[PBEsol] calcite-type GaBO3 (space group R-3c), Ge replacing B, 1 out of 8: ΔE_sub = 5.24 eV
[SevenNet-l3i5 (machine-learned potential)] NbPt2Si3 (space group Pmc2_1), Ti replacing Nb, 1 out of 4: ΔE_sub = -0.28 eV
[MACE-MPA-0+D3(BJ) (machine-learned potential)] Sb2SSeI2 (space group P2_1/m), Pb replacing Sb (3-fold site), 1 out of 8: ΔE_sub = -0.46 eV
[revTPSS] AlBSb2 (space group R3m), Ge replacing B, 1 out of 7 (remark: doubtful: it includes the strain energy of another functional's geometry): ΔE_sub = -0.98 eV
[PBE] columbite-type SnO2, In replacing Sn, 1 out of 8: ΔE_sub = 2.19 eV
[r²SCAN] 2H-SiGe, Al replacing Si, 1 out of 18 (remark: doubtful: it includes the strain energy of another functional's geometry): ΔE_sub = 0.34 eV
[r²SCAN+rVV10] SnMoS2Se2 (space group P3m1), Sb replacing Sn, 1 out of 4 (remark: doubtful: it includes the strain energy of another functional's geometry): ΔE_sub = 0.88 eV
[r²SCAN+rVV10] Ge2InSbTe5 (space group P3m1), Bi replacing Te (site 3 of 5), 1 out of 20: ΔE_sub = 0.66 eV
[PBEsol] NiTi2 (space group Fm-3m), Pt replacing Ni, 1 out of 8: ΔE_sub = -1.33 eV
[PBEsol] PbSnSTe (space group R3m), Bi replacing Te, 1 out of 7 (remark: doubtful: it includes the strain energy of another functional's geometry): ΔE_sub = 1.36 eV
[PBE+D3(BJ)] ZnSe2O5 (space group Pbcn), N replacing O (site 1 of 3), 1 out of 20 (remark: doubtful: it includes the strain energy of another functional's geometry): ΔE_sub = 3.99 eV
[PET-OMat-S (machine-learned potential)] PdNi (space group R-3m), Zn replacing Ni, 1 out of 16: ΔE_sub = -1.04 eV
[PBEsol] CrB-type CaSi, Sc replacing Ca, 1 out of 16: ΔE_sub = -0.03 eV
[MACE-MPA-0 (machine-learned potential)] cubic ScN, Zr replacing Sc, 1 out of 16: ΔE_sub = -0.19 eV
[SevenNet-l3i5 (machine-learned potential)] TaInS2 (space group P3m1), Br replacing S, 1 out of 18: ΔE_sub = 0.78 eV
[PET-OMAD-S+D3(BJ) (machine-learned potential)] InAl4P3As2 (space group Imm2), Ge replacing Al (site 3 of 4), 1 out of 12: ΔE_sub = 1.14 eV
[PET-OMat-S (machine-learned potential)] NbC (space group I4/mmm), Ti replacing Nb, biaxial ε∥ = +0.75% on (001), doping level 1/16: ΔE_sub = -0.92 eV
[PBEsol] InGa3As4 (space group Cm), Sn replacing As (site 1 of 8), 1 out of 24: ΔE_sub = 1.34 eV
[PET-OMat-S (machine-learned potential)] Ag2ClBr (space group Imma), Cd replacing Ag (next to 2 Br and 4 Cl), 1 out of 16: ΔE_sub = -0.49 eV
[PBE] half-Heusler ScPtSb, Hf replacing Sc, 1 out of 16 (remark: doubtful: it includes the strain energy of another functional's geometry): ΔE_sub = 1.35 eV
[PBE] Pt2AgZn (space group P4/mmm), Au replacing Ag, 1 out of 8: ΔE_sub = 0.01 eV
[PET-OMAD-S (machine-learned potential)] CdIn2O4 (space group I4_1/amd), Si replacing In, 1 out of 8: ΔE_sub = -2.31 eV
[PBEsol] Ga5Al2PAs6 (space group Cm), Sn replacing Al (site 2 of 2), 1 out of 6 (remark: doubtful: it includes the strain energy of another functional's geometry): ΔE_sub = 1.60 eV
[PBE] GeSiC2 (space group P-4m2), Sb replacing Ge, 1 out of 8: ΔE_sub = 2.77 eV
[SevenNet-0 (machine-learned potential)] LiMg3Ag4 (space group Im-3m), Mn replacing Li, 1 out of 4: ΔE_sub = 1.03 eV
[PBEsol] Si7C (space group P-43m), N replacing Si (next to 1 C), 1 out of 28: ΔE_sub = -1.15 eV
[PBEsol] CdHg2Te3 (space group C2), Ga replacing Hg, 1 out of 8 (remark: doubtful: it includes the strain energy of another functional's geometry): ΔE_sub = 0.10 eV
[r²SCAN] HfTi2TaSi8 (space group Pm), Mg substituting for Ti (site 2 of 2), 1 in 4: ΔE_sub = 2.48 eV
[MACE-MPA-0 (machine-learned potential)] Si7Ge5N16 (space group P1), Ce replacing Ge (site 1 of 5), 1 out of 5: ΔE_sub = -0.72 eV
[PBEsol] MgHg2Zn3S6 (space group Cm), Cu replacing Zn (site 3 of 3), 1 out of 6 (remark: doubtful: it includes the strain energy of another functional's geometry): ΔE_sub = 1.76 eV
[PBE] Y2C2IBr, Cl replacing Br in a sheet, 1 out of 4: ΔE_sub = -0.38 eV
[PBEsol] ZrSiS (space group Cmme), Se replacing S, biaxial ε∥ = +1.6% on (110), doping level 1/8: ΔE_sub = 0.51 eV